Simulation summary

C15 Bi2Rb; LAK (remark: doubtful: the k-mesh, or the interpolation on it, may be too coarse); near-Fermi-level density of states (DOS, window half-width ≈ 0.4 eV) 0.324 states/eV per atom
ZnIn4Ga5 (P1); DFT (PBEsol); near-Fermi-level density of states (DOS, window half-width ≈ 0.4 eV) 0.394 states/eV per atom
Tl2Pd4PtNi (Cmmm); DFT (r2SCAN); near-Fermi-level density of states (DOS, window half-width ≈ 0.4 eV) 0.692 states/eV per atom; spin polarization near the Fermi level -41.96 %; maximum local spin moment 0.892 Bohr magnetons; ΔH_mix relative to PtPd2Tl (P4/mmm) and NiPd2Tl (P4/mmm) -5.12 meV atom⁻¹
L21 AlCu2Ti, substitutional hafnium impurity at the copper site, 1 out of 16; HSE03; near-Fermi-level density of states (DOS, window half-width ≈ 0.4 eV) 0.431 states/eV per atom
SnTi2TaSe8 (P3m1), substitutional bismuth impurity at the titanium site (site 2 of 2), doped with 25% bismuth; rVV10; near-Fermi-level density of states (DOS, window half-width ≈ 0.4 eV) 0.460 states/eV per atom
IrFe7 (P4/mmm), substitutional indium impurity at the iridium site, 1 out of 4; r2SCAN+rVV10; near-Fermi-level density of states (DOS, window half-width ≈ 0.4 eV) 0.608 states/eV per atom; spin polarization near the Fermi level -41.13 %; cell spin magnetic moment 77.23 Bohr magnetons; maximum local spin moment 2.903 Bohr magnetons
GaNi2P (P2_1/c); DFT-LDA; near-Fermi-level density of states (DOS, window half-width ≈ 0.4 eV) 0.338 states/eV per atom
ZnPd8Mg2 (P4/mmm), substitutional gold impurity at the magnesium site, doped with 12.5% gold; optPBE-vdW; near-Fermi-level density of states (DOS, window half-width ≈ 0.4 eV) 0.788 states/eV per atom